r2SCAN+U gives monoclinic CdNiP2O7 (C2) a lowest optical vibration at Γ of 66 cm⁻¹.
r2SCAN+U predicts that orthorhombic Al2VO5 (Cmcm) has a lowest optical vibration at Γ of 136 cm⁻¹.